Simulation summary

Crystal; Case; Functional; Remark; Fermi level above the amorphous InGaZnO4 VBM at which charge states +1 and 0 have equal formation energy [eV]; Fermi level above the amorphous InGaZnO4 VBM at which charge states +1 and -1 have equal formation energy [eV]; Fermi level above the amorphous InGaZnO4 VBM at which charge states 0 and -1 have equal formation energy [eV]
defect complex of an oxygen vacancy and an added hydrogen atom near the a-SiO2/a-InGaZnO4 heterointerface (model 2); 5.7 Å deep in a-SiO2, measured from interface 2; HISS; "one site in one model; one charge is only metastable; the same calculation in HSE06 missed its lab check"; 4.29; 4.38; 4.48